Simulation summary

bare Pd(111), surface Pd atom (bonded to H and 9 Pd; level with the adsorbate-free surface's top heavy atom; one of 6 alike) beside reacted GeH4 (split into GeH (on Pd) and 3 × H (on Pd)), coverage 0.95 per nm²; RPBE ΔSCF on r2SCAN+rVV10 geometries (remark: its lab check passed, but had no case like this; other products may be lower); E<sub>B</sub>(Pd 3d5/2) (E<sub>F</sub> = 0, calibrated to one experimental line): 335.08 eV; Pd 3d5/2 core-level shift with respect to the substrate line: -0.01 eV